First-principles data

Task: estimate the DFT-r2SCAN result for tetragonal Zr5RuCu4 [P4/mmm].
Answer: L* 76, a* coordinate in CIELAB color space -1, b* coordinate in CIELAB colour space 8 and chroma C* 8